Calculated properties

Cu2PtSi (Immm) was studied in r2SCAN, where its PDOS(EF) of copper 3d orbitals per eV per atom of Cu equals 0.097, its PDOS(EF) of platinum 5d orbitals per eV per atom of Pt equals 0.16 and its PDOS(EF) of silicon 3p orbitals per eV per atom of Si equals 0.31.
Cu5 Mg2 Zn5 (Pmmm) was studied in r2SCAN, where its PDOS(EF) of copper 3d orbitals per eV per atom of Cu equals 0.086 and its PDOS(EF) of zinc 3d orbitals per eV per atom of Zn equals 0.007.
Al1 Cr2 S4 (Fd-3m) was studied in r2SCAN, where its PDOS(EF) of aluminum 3p orbitals per eV per atom of Al equals 0.15, its PDOS(EF) of chromium 3d orbitals per eV per atom of Cr equals 0.86 and its PDOS(EF) of sulfur 3p orbitals per eV per atom of S equals 0.15.
Ba3 O9 Y1 Zr2 (P-3m1) was studied in r2SCAN, where its PDOS(EF) of barium 5d orbitals per eV per atom of Ba equals 0.035, its PDOS(EF) of yttrium 4d orbitals per eV per atom of Y equals 0.009, its PDOS(EF) of zirconium 4d orbitals per eV per atom of Zr equals 0.005 and its PDOS(EF) of oxygen 2p orbitals per eV per atom of O equals 0.60.
C6 Fe1 Mn22 (Fm-3m) was studied in r2SCAN, where its PDOS(EF) of manganese 3d orbitals per eV per atom of Mn equals 0.62, its PDOS(EF) of iron 3d orbitals per eV per atom of Fe equals 0.77 and its PDOS(EF) of carbon 2p orbitals per eV per atom of C equals 0.10.
Al4 Mg1 Y1 (Immm) was studied in r2SCAN, where its PDOS(EF) of yttrium 4d orbitals per eV per atom of Y equals 0.80 and its PDOS(EF) of aluminum 3p orbitals per eV per atom of Al equals 0.24.
Cu1 Ge3 La2 Rh2 (Amm2) was studied in r2SCAN, where its PDOS(EF) of lanthanum 5d orbitals per eV per atom of La equals 1.00, its PDOS(EF) of lanthanum 4f orbitals per eV per atom of La equals 0.086, its PDOS(EF) of rhodium 4d orbitals per eV per atom of Rh equals 0.45, its PDOS(EF) of copper 3d orbitals per eV per atom of Cu equals 0.10, its PDOS(EF) of germanium 4s orbitals per eV per atom of Ge equals 0.028 and its PDOS(EF) of germanium 4p orbitals per eV per atom of Ge equals 0.27.
Within r2SCAN, Au3 Ba2 Pt1 (Pmm2) is found to have a PDOS(EF) of barium 5d orbitals per eV per atom of Ba of 0.33, a PDOS(EF) of platinum 5d orbitals per eV per atom of Pt of 0.29 and a PDOS(EF) of gold 5d orbitals per eV per atom of Au of 0.074.